{"formula": "gas-phase reaction CH3I → CH2I + H", "xc": "a collision-limit estimate on r2SCAN-D4//PBE0-D3(BJ)", "remark": "not checked against measurements", "log₁₀ of the upper-bound high-pressure-limit rate coefficient in s⁻¹ at 200 °C": -26.9, "log₁₀ of the upper-bound high-pressure-limit rate coefficient in s⁻¹ at 300 °C": -19.2, "log₁₀ of the upper-bound high-pressure-limit rate coefficient in s⁻¹ at 400 °C": -13.7}
{"formula": "amorphous InGaZnO4 (cooled at 3 K/ps)", "case": "In atom (bonded to 6 O; to 5 O without the defect; 2.85 Å from the defect) at interstitial H (charge +1; as a hydroxyl; nearest metals Zn at 2.3 Å, In at 2.7 Å, In at 2.7 Å, In at 2.8 Å and Zn at 3.0 Å)", "xc": "r2SCAN", "remark": "not checked against measurements; a learned potential made the glass; without the cell's charged background, about 0.2 eV higher per unit of positive charge; with the core hole its sign may differ", "In 1s binding energy shift in the initial-state approximation, relative to the In mean in the pristine film [eV]": 0.63, "initial-state In 1s core-level shift (CLS) from the same atom's binding energy in the pristine structure [eV]": 0.08}